{"compound": "MoO₃-II", "method": "DD-RSH-CAM", "computed band gap [eV]": 3.98, "measured": "MoO3 (α, orthorhombic): band gap 3.0 eV (bulk, approximate value)"}
{"compound": "Al₅Ni₂Pt₂Ru", "space_group": "P4mm", "system": "(1 1 0) slab, film 8.5 angstroms in thickness", "method": "HSEsol+SOC", "computed band gap [eV]": 0.00}
{"compound": "Mn₂Ge", "space_group": "Fmmm", "method": "HSE06 hybrid DFT", "computed band gap [eV]": 0.00}
{"compound": "Ni5SnSe2", "space_group": "I4/mmm", "method": "HSE06 hybrid DFT", "computed band gap [eV]": 0.00}